Within DFT-r2SCAN, MgZnAl14 (space group Amm2) is found to have a volume-normalised absorption cross-section of a small spherical particle in water over 400–700 nm of 1.9 μm²/μm³ and a volume-normalised absorption cross-section of a small spherical particle in water over 700–1350 nm of 0.57 μm²/μm³.
Within r2SCAN+rVV10, TlPrIn2I6 (space group R3) is found to have an in-plane electron effective mass m*ab of 2.7 m_e and a c-axis electron effective mass of 1.7 m_e.
Pd(NH3)2(NO2)2 (space group P-1) was studied in r2SCAN+rVV10, where its ΔE(VB1–VB2) equals 0.33 eV.
CuV4S8 (space group F-43m) was studied in DFT-r2SCAN (remark: metallic, and in good metals electrons carry most of the heat), where its B/G ratio equals 3.50, its speed of longitudinal sound waves equals 5.30 km/s, its shear wave velocity equals 2.41 km/s, its average sound speed v_avg equals 2.72 km/s, its Debye temperature (ΘD) equals 312 K and its minimal lattice thermal conductivity (k_min) equals 0.84 W/(m K).
Ce6WO12 (space group R-3) was studied in DFT-HSE06, where its computed smallest direct gap equals 0.81 eV.
Within DFT-HSE06, Ni2MnFe3(PO4)6 (space group R3) is found to have a computed band-gap energy of 0.00 eV.
Within r2SCAN+U, BaFe2O4 (space group Cmc21) is found to have an electron density-of-states effective mass of 23 m_e, a 300 K effective density of conduction-band states NC of 2.8e+21 cm^-3, a separation between the lowest conduction band and the next one of the same spin of 0.00 eV, a mh of 12 m_e, a density-of-states mass md* for holes of 18 m_e and an effective DOS Nv (T = 300 K) of 1.9e+21 cm^-3.
Rb2TaI2Br4 (space group Fmmm) was studied in r2SCAN+rVV10, where its Ta spin moment magnitude (with SOC) equals 0.58 Bohr magnetons.